Calculated properties

Compound  Symmetry  System  Method  Remark  Result
VSn  P6/mmm  -  DFT (PBEsol)  -  ρλ figure of merit for c-axis transport 32.02 10⁻¹⁶ Ω m²
hcp Rh  P63/mmc  -  r²SCAN+rVV10  -  ρλ figure of merit for c-axis transport 2.677 10⁻¹⁶ Ω m²
ScHf3Zr2  P-62m  -  r2SCAN meta-GGA  -  ρλ figure of merit for c-axis transport 24.23 10⁻¹⁶ Ω m²
CaZnGe  P6₃/mmc  at the lattice parameters of CaZnSi  DFT (PBEsol)  -  ρλ figure of merit for c-axis transport 59.95 10⁻¹⁶ Ω m²
Ca₂CuIn  P4/mmm  at the lattice parameters of Ca₂AgIn  DFT (PBEsol)  -  ρλ figure of merit for c-axis transport 12.60 10⁻¹⁶ Ω m²
NiAu₃  I4/mmm  -  r2SCAN meta-GGA  -  ρλ figure of merit for c-axis transport 8.986 10⁻¹⁶ Ω m²; structural energy difference relative to the P4/mmm form 43.42 meV per atom
Y4AgCd  P4/mmm  -  r2SCAN meta-GGA  -  ρλ figure of merit for c-axis transport 21.64 10⁻¹⁶ Ω m²
Hf₂ZnGa  P4/mmm  -  r2SCAN meta-GGA  doubtful: two programs disagree under PBEsol  ρλ figure of merit for c-axis transport 24.54 10⁻¹⁶ Ω m²
YCu2Zn3  P6/mmm  -  r2SCAN meta-GGA  -  ρλ figure of merit for c-axis transport 9.043 10⁻¹⁶ Ω m²
Sn₂Te  P6₃/mmc  -  r2SCAN meta-GGA  -  ρλ figure of merit for c-axis transport 19.16 10⁻¹⁶ Ω m²
TiNiP  P6₃/mmc  -  r2SCAN meta-GGA  -  ρλ figure of merit for c-axis transport 9.722 10⁻¹⁶ Ω m²
V₂WRh  P4/mmm  -  r2SCAN meta-GGA  -  ρλ figure of merit for c-axis transport 10.11 10⁻¹⁶ Ω m²
Au5Ag  P-6m2  -  r2SCAN meta-GGA  -  ρλ figure of merit for c-axis transport 12.08 10⁻¹⁶ Ω m²
Be  P6₃/mmc  -  r2SCAN meta-GGA  -  ρλ figure of merit for c-axis transport 23.53 10⁻¹⁶ Ω m²
LaScNi₂Al₂  P-3m1  -  r2SCAN meta-GGA  -  ρλ figure of merit for c-axis transport 25.39 10⁻¹⁶ Ω m²
Al₄ZnGa  P4/mmm  at the lattice parameters of Mg₄ZnGa  r2SCAN meta-GGA  -  ρλ figure of merit for c-axis transport 6.410 10⁻¹⁶ Ω m²